Within HSE06 on r2SCAN geometries, a Zn atom (neighbours O at 1.90, 1.96, 2.02, 2.10 and 2.13 Å; nearest metal Ga at 2.73 Å; 3.67 Å from the defect) at interstitial H (charge 0; as H on metal; nearest metals Zn at 1.6 Å, In at 2.2 Å, Ga at 2.5 Å, Ga at 3.1 Å and Ga at 3.2 Å) in a-InGaZnO (In:Ga:Zn = 1:3:2) (remark: a learned potential made the glass; the structure isn't a minimum in HSE06; this form is never the stable one in HSE06) is found to have a spin-up minus spin-down s-electron count in the atomic PAW sphere of -0.010 electrons, a p component of the local spin magnetization in the PAW sphere of -0.001 electrons and a d contribution to the atomic spin moment inside the PAW sphere of 0.058 electrons.
An In atom (neighbours O at 2.04, 2.09, 2.13, 2.16 and 2.21 Å; nearest metal Ga at 2.99 Å; 4.52 Å from the defect) at an O vacancy (charge +1; the missing O was bonded to 4 Zn; nearest metals Zn at 1.8 Å, Zn at 2.1 Å, Zn at 2.7 Å, Zn at 2.8 Å and Ga at 3.5 Å) in amorphous In-Ga-Zn oxide (In:Ga:Zn = 1:3:6) was studied in r²SCAN (remark: a learned potential made the glass; this form is never the stable one in HSE06), where its spin-up minus spin-down s-electron count in the atomic PAW sphere equals 0.004 electrons, its p component of the local spin magnetization in the PAW sphere equals 0.003 electrons and its d contribution to the atomic spin moment inside the PAW sphere equals 0.001 electrons.
Within HSE06 on r2SCAN geometries, an O atom (neighbours Ga at 1.86 Å (which has 4 O), Ga at 1.95 Å (5 O), Ga at 2.15 Å (5 O); 2.62 Å from the defect) at an O vacancy holding one H (charge 0; as H on metal; the missing O was bonded to 3 Ga; nearest metals Ga at 1.2 Å, Ga at 1.8 Å, Ga at 2.5 Å, Ga at 3.1 Å and Ga at 3.2 Å) in amorphous Ga2O3 (remark: a learned potential made the glass; this form is never the stable one in HSE06) is found to have a spin-up minus spin-down s-electron count in the atomic PAW sphere of 0.006 electrons and a p component of the local spin magnetization in the PAW sphere of 0.071 electrons.
Within HSE06 on r2SCAN geometries, an O atom (neighbours Zn at 1.90 Å (which has 4 O), In at 2.07 Å (5 O), In at 2.08 Å (4 O); 2.48 Å from the defect) at an O vacancy holding two H (charge +1; as two H on metals; the missing O was bonded to 2 In and 1 Ga; nearest metals Ga at 1.7 Å, In at 2.0 Å, In at 2.4 Å, Ga at 3.3 Å and Zn at 3.9 Å) in InGaZnO4 (amorphous, low density, 4.75 g/cm³) (remark: a learned potential made the glass; the structure isn't a minimum in HSE06; this form is never the stable one in HSE06) is found to have a spin-up minus spin-down s-electron count in the atomic PAW sphere of 0.004 electrons and a p component of the local spin magnetization in the PAW sphere of 0.040 electrons.